Calculated properties

LDA predicts that scandium indium nitride (Sc2InN3) (space group C2/m) (under biaxial strain of +1.6% in the (001) plane, other dimensions fixed) has a ⟨d_NN⟩ of 2.216 Å, a shortest bond length from Sc to its first coordination sphere of 2.161 Å and a largest Sc–ligand distance in the first coordination shell of 2.278 Å. PBE predicts that cadmium difluoride (space group Fm-3m) (same cell size and shape as HgF2) has a ⟨d_NN⟩ of 2.447 Å and an average of the 8 shortest interatomic distances from the Cd site of 2.447 Å. PBE predicts that indium metal (space group I41/amd) has a ⟨d_NN⟩ of 3.099 Å, a lattice parameter along the a axis of 5.995 Å, a cell parameter along the c axis of 3.140 Å and an average of the 6 shortest interatomic distances from the In site of 3.112 Å. PBE predicts that intermetallic MoFe2Al (space group I4/mmm) (under biaxial strain of -4.5% in the (001) plane, other dimensions fixed) has a ⟨d_NN⟩ of 2.466 Å, a shortest bond length from Mo to its first coordination sphere of 2.466 Å and a largest Mo–ligand distance in the first coordination shell of 2.466 Å.